Simulation summary

With B2GP-PLYP-D3(BJ)//ωB97X-D3(BJ), we obtain for the gas-phase dissociation SiHMe2 → SiHMe + CH3 (remark: not checked against measurements) a bond dissociation energy at 0 K of 2.75 eV. Calculations on the gas-phase dissociation Ga(MeCp) → Ga + MeCp with PBE0-D3(BJ)//ωB97X-D3(BJ) (remark: not checked against measurements) yield a bond dissociation energy at 0 K of 3.48 eV. Calculations on the gas-phase dissociation IrF2Cl → IrFCl + F with ωB97M-V//ωB97X-D3(BJ) (remark: not checked against measurements) yield a bond dissociation energy at 0 K of 3.26 eV. With PBE0-D3(BJ)//ωB97X-D3(BJ), we obtain for the WFCl2 + F channel of gas-phase WF2Cl2 dissociation (remark: not checked against measurements) a bond dissociation energy at 0 K of 4.92 eV. With r²SCAN-D4//ωB97X-D3(BJ), we obtain for the SiI3 + Cl channel of gas-phase SiClI3 dissociation (remark: not checked against measurements) a bond dissociation energy at 0 K of 4.14 eV. With ωB97M-V//ωB97X-D3(BJ), we obtain for the IrO2H + H channel of gas-phase IrO2H2 dissociation (remark: not checked against measurements) a bond dissociation energy at 0 K of 1.85 eV. With B2GP-PLYP-D3(BJ)//ωB97X-D3(BJ), we obtain for the gas-phase dissociation InF3(OMe2) → InF3 + Me2O (remark: not checked against measurements) a bond dissociation energy at 0 K of 1.25 eV. With ωB97M-V//ωB97X-D3(BJ), we obtain for the gas-phase dissociation IrCp(C2H4)2 → IrCp(C2H4) + C2H4 (remark: not checked against measurements) a bond dissociation energy at 0 K of 2.12 eV. Calculations on the gas-phase dissociation ZnMe(iBu) → ZnMe + iBu with B2GP-PLYP-D3(BJ)//ωB97X-D3(BJ) (remark: not checked against measurements) yield a bond dissociation energy at 0 K of 2.94 eV. Calculations on W(CO)5(OH2)(g) dissociating to W(CO)4(OH2)(g) and CO(g) with ωB97M-V//ωB97X-D3(BJ) (remark: not checked against measurements) yield a bond dissociation energy at 0 K of 1.57 eV. With CCSD(T)//ωB97X-D3(BJ), we obtain for the CHF2CHCF3 + H channel of gas-phase CF3CH2CHF2 dissociation (parent molecule: 1,1,1,3,3-pentafluoropropane) (remark: not checked against measurements) a bond dissociation energy at 0 K of 4.47 eV. With PBE0-D3(BJ)//ωB97X-D3(BJ), we obtain for the gas-phase dissociation GaH2Et → GaH2 + C2H5 (remark: not checked against measurements) a bond dissociation energy at 0 K of 2.89 eV. Calculations on the HfH + O channel of gas-phase Hf(O)H dissociation with ωB97M-V//ωB97X-D3(BJ) (remark: not checked against measurements) yield a bond dissociation energy at 0 K of 7.61 eV. Calculations on the MoO(NH2) + Cl channel of gas-phase MoOCl(NH2) dissociation with ωB97M-V//ωB97X-D3(BJ) (remark: not checked against measurements; a ground state's spin is unsure) yield a bond dissociation energy at 0 K of 4.45 eV. With PBE0-D3(BJ)//ωB97X-D3(BJ), we obtain for the gas-phase dissociation GaMe2(OiPr) → GaMe2 + OiPr (remark: not checked against measurements) a bond dissociation energy at 0 K of 3.94 eV. Calculations on the gas-phase dissociation YCp3 → YCp2 + Cp with PBE0-D3(BJ)//ωB97X-D3(BJ) (remark: not checked against measurements) yield a bond dissociation energy at 0 K of 3.95 eV. Calculations on the YF + F channel of gas-phase YF2 dissociation with CCSD(T)//ωB97X-D3(BJ) (remark: not checked against measurements) yield a bond dissociation energy at 0 K of 6.18 eV. With B2GP-PLYP-D3(BJ)//ωB97X-D3(BJ), we obtain for the gas-phase dissociation InCl3(py) → InCl2(py) + Cl (py: pyridine) (remark: not checked against measurements) a bond dissociation energy at 0 K of 4.00 eV. With B2GP-PLYP-D3(BJ)//ωB97X-D3(BJ), we obtain for the Zr(NH2) + F channel of gas-phase ZrF(NH2) dissociation (remark: not checked against measurements; a ground state's spin is unsure; spin-contaminated) a bond dissociation energy at 0 K of 6.67 eV. Calculations on the gas-phase dissociation Cu(NEtMe) → Cu + NEtMe with B2GP-PLYP-D3(BJ)//ωB97X-D3(BJ) (remark: not checked against measurements) yield a bond dissociation energy at 0 K of 1.96 eV. Calculations on the SiH2 + F channel of gas-phase SiH2F dissociation with CCSD(T)//ωB97X-D3(BJ) (remark: not checked against measurements) yield a bond dissociation energy at 0 K of 5.37 eV. Calculations on the MoO(NH2)2 + O channel of gas-phase MoO2(NH2)2 dissociation with PBE0-D3(BJ)//ωB97X-D3(BJ) (remark: not checked against measurements; a ground state's spin is unsure) yield a bond dissociation energy at 0 K of 6.68 eV. With B2GP-PLYP-D3(BJ)//ωB97X-D3(BJ), we obtain for the gas-phase dissociation TiCl2(OMe)2 → TiCl2(OMe) + OCH3 (remark: not checked against measurements) a bond dissociation energy at 0 K of 4.19 eV. Calculations on the SrF + F channel of gas-phase SrF2 dissociation with CCSD(T)//ωB97X-D3(BJ) (remark: not checked against measurements) yield a bond dissociation energy at 0 K of 5.87 eV. Calculations on the MoCl3 + F channel of gas-phase MoFCl3 dissociation with ωB97M-V//ωB97X-D3(BJ) (remark: not checked against measurements) yield a bond dissociation energy at 0 K of 4.57 eV. Calculations on the gas-phase dissociation FeCl2(CO) → FeCl2 + CO with r²SCAN-D4//ωB97X-D3(BJ) (remark: not checked against measurements) yield a bond dissociation energy at 0 K of 0.76 eV. Calculations on the gas-phase dissociation ZrCpH3 → ZrH3 + Cp with PBE0-D3(BJ)//ωB97X-D3(BJ) (remark: not checked against measurements) yield a bond dissociation energy at 0 K of 4.62 eV. With B2GP-PLYP-D3(BJ)//ωB97X-D3(BJ), we obtain for the gas-phase dissociation C6H5Br → Ph + Br (parent molecule: bromobenzene) (remark: not checked against measurements) a bond dissociation energy at 0 K of 3.50 eV. With r²SCAN-D4//ωB97X-D3(BJ), we obtain for the gas-phase dissociation Al(acac) → Al + acac (acac: acetylacetonato) (remark: not checked against measurements) a bond dissociation energy at 0 K of 5.07 eV. With ωB97M-V//ωB97X-D3(BJ), we obtain for the gas-phase dissociation NiH(dmap) → NiH + dmap (dmap: 1-dimethylamino-2-propoxo) (remark: not checked against measurements) a bond dissociation energy at 0 K of 3.61 eV. With ωB97M-V//ωB97X-D3(BJ), we obtain for the gas-phase dissociation Rh(MeCp)(C2H4) → Rh(C2H4) + MeCp (remark: not checked against measurements) a bond dissociation energy at 0 K of 3.13 eV. Calculations on the gas-phase dissociation SiMe2(OiPr) → SiMe(OiPr) + CH3 with r²SCAN-D4//ωB97X-D3(BJ) (remark: not checked against measurements) yield a bond dissociation energy at 0 K of 2.28 eV.